DFT results

Zr15HgPb16O48 (P1) by HSE06 => calculated band-gap energy 1.43 eV
(111)-oriented Ga6Cs3Ge7As4 surface (F-43m) by r2SCAN+rVV10 => surface energy 0.47 J/m²
Zr11Lu2C12 (R-3m) by r2SCAN => mean atomic volume 13.9 Å³ per atom
Zr7O2N6 (P63/mmc) by r2SCAN => density 6.82 g/cm³, energy relative to competing phases 63 meV atom⁻¹, atomization energy per atom 7.20 eV per atom, electronic DOS g(EF) 0.06 per eV per atom
AgTa28Te4Se4 (Cmmm) by r2SCAN+rVV10 => formation energy per atom -0.22 eV per atom
LaCaAsTe (P42/mmc) by r2SCAN+rVV10 => formation energy per atom -1.84 eV per atom
CaTi4O8 (P-1), (01-1) surface by r2SCAN+U+rVV10 => surface energy 0.86 J/m²
Al2MgGeAs4 (I-4) by r2SCAN+rVV10 => G 36 GPa, Young's modulus 92 GPa
Ir2Ac2O7 (Fd-3m) by r2SCAN => mean atomic volume 13.9 Å³ per atom
ordered Mg0.75Hg0.25Te (P-43m) by HSEsol => calculated Eg (direct) 1.97 eV, calculated SOC-corrected band gap 1.68 eV, density 4.89 g/cm³, energy relative to competing phases 8 meV atom⁻¹
SrRb3IO6 (R-3c) by r2SCAN => mean atomic volume 19.1 Å³ per atom
ZrSr2GeO6 (R-3) by r2SCAN => formation energy per atom -3.05 eV per atom
ordered Ta0.5Nb0.5Si2 (F222) by r2SCAN+rVV10 => formation energy per atom -0.49 eV per atom
Cu2Li2SiTe3Se (Pmn21) by r2SCAN => density 5.01 g/cm³, energy relative to competing phases 67 meV atom⁻¹, atomization energy per atom 3.28 eV per atom
Al2Ba6O9 (I4/m) by HSE06 => calculated band-gap energy 4.09 eV
Be3PON3 (Cmc21) by r2SCAN+rVV10 => G 187 GPa, Young's modulus 443 GPa